Simulation summary

crystal & space group & case & functional & ΔE$_{ads}$ of undissociated H$_2$ at the r²SCAN level [eV] \\
\hline
SrZn2As2 & Pnma & (001) surface & DFT-r2SCAN & -0.11 \\
tetragonal AgInS$_2$ & - & (110) surface plane & DFT-r2SCAN & -0.07 \\
Ca3UO6 & R-3 & (01-12) surface & DFT-r2SCAN & -0.19 \\
CaBi6O4(PO4)4 & P-1 & (100) surface & DFT-r2SCAN & -0.07 \\
MgCu$_2$SiTe$_3$S & Cm, no. 8 & (010) surface plane & DFT-r2SCAN & -0.13 \\
Ni$_4$Zn$_3$Si & Im-3m & (110) surface plane & DFT-r2SCAN & -0.19 \\
nine-layer rhombohedral BaRuO$_3$ & - & (10-11) surface plane & DFT-r2SCAN & -0.62 \\
Ho$_2$AlSi$_2$ & Immm & (121) surface plane & DFT-r2SCAN & -0.23 \\
ErAgSb$_2$ & P4/nmm & (001) surface plane & DFT-r2SCAN & -0.29 \\
Y$_3$Cu$_2$Al$_7$ & R-3m & (0001) surface plane & DFT-r2SCAN & -0.20 \\
Bi$_4$Se$_5$S & C2/m & (001) surface plane & DFT-r2SCAN & -0.06 \\
hexagonal YInO$_3$ & P6$_3$cm & (11-20) surface plane & DFT-r2SCAN & -0.14 \\
CaSn3Te4 & R-3m & (01-111) surface & DFT-r2SCAN & -0.11 \\
Sc$_4$HfN$_5$ & I4/mmm & (110) surface plane & DFT-r2SCAN & -0.14 \\
V$_{11}$Ge$_8$ & Pnma & (100) surface plane & DFT-r2SCAN & -0.51 \\
Ti$_3$RhC$_2$ & P6$_3$/mmc & (0001) surface plane & DFT-r2SCAN & -0.17 \\
Ca$_3$Ag$_3$In$_8$ & Immm & (001) surface plane & DFT-r2SCAN & -0.09 \\
NdMg$_{12}$ & I4/mmm & (100) surface plane & DFT-r2SCAN & -0.22 \\
Dy$_2$O$_2$(SO$_4$) & C2/c & (100) surface plane & DFT-r2SCAN & -0.18 \\
Ba$_2$CuSn$_3$ & Fmmm & (111) surface plane & DFT-r2SCAN & -0.13 \\
TiRuO$_4$ & Cmmm & (010) surface plane & DFT-r2SCAN & -0.14 \\
Dy$_3$Se$_4$ & I-43d & (211) surface plane & DFT-r2SCAN & -0.28 \\
LiZn$_2$AlSe$_4$ & I-42m & (102) surface plane & DFT-r2SCAN & -0.09 \\
Co$_3$Ni$_7$ & C2/m & (11-2) surface plane & DFT-r2SCAN & -0.30 \\